According to RPBE ΔSCF on r2SCAN+rVV10 geometries, a surface Co atom (bonded to 9 Co, and to In of the adsorbate; level with the adsorbate-free surface's top heavy atom; one of 2 alike) beside reacted InCl3 (split into In (on Co) and 3 × Cl (on Co)) on clean Co(0001) (θ = 1.19 nm⁻²) (remark: its lab check passed, but had no case like this; its calibration, in a metal, may not carry over; other products may be lower; about the mean of a spin-split line) has a Co 2p3/2 binding energy (referenced to the Fermi level, calibrated to one measured line) of 778.18 eV.
At the ωB97X-D3(BJ) level, the gas-phase oxidative addition IrCp(CO) + GeH4 → IrH(GeH3)Cp(CO) shows a Ge···H distance for the cleaved bond in the product of 2.60 Å, a product Mayer bond order for the broken germanium–hydrogen bond of 0.07, a length of the new iridium–germanium bond in the reaction product of 2.42 Å, a Mayer bond order of the product's new iridium–germanium bond of 0.87, a length of the new iridium–hydrogen bond in the reaction product of 1.58 Å and a Mayer bond order of the product's new iridium–hydrogen bond of 0.84.
At the r2SCAN+rVV10 level, a shorted capacitor of polar (Pca21) Hf0.5Zr0.5O2 (001) between Ti-ended TiN(111) electrodes (8 cation planes thick, ordered alloy, rock-salt TiN strained to fit the film, abrupt single-domain model, polarization counted from cubic fluorite, with Ru in place of the metal of the electrode's first plane at its top interface, polarized toward the top interface) (remark: the same calculation in HSE06 missed its lab check) shows a φ$_{Bn}$ at the interface where P points from the electrode into the film of 1.15 eV, an electron barrier Φ$_e$ at the interface with positive bound polarization charge of 2.68 eV, a hole barrier Φ$_h$ at the interface with negative bound polarization charge of 3.52 eV and a Φ$_p$ (P pointing toward the interface) of 1.99 eV.
At the r2SCAN on HSE06 geometries level, N on O's site next to Zn on In's site in bixbyite In2O3 [Ia-3] (charge +2, spin 1, on the In site with 6 O at a mean 2.19 Å, about C1 symmetry, nucleus: In with 5 O at 2.10 to 2.17 Å, 2.64 Å from the atom with the most spin) shows an indium-115 quadrupole coupling constant eQV_zz/h of 208 MHz and a local spin population from Voronoi analysis of 0.016 electrons.